## Li3GeAs3Te7 (P1)
r2SCAN meta-GGA results
calculated density: 5.22 g/cm³
cohesive energy (E_coh): 2.72 eV/atom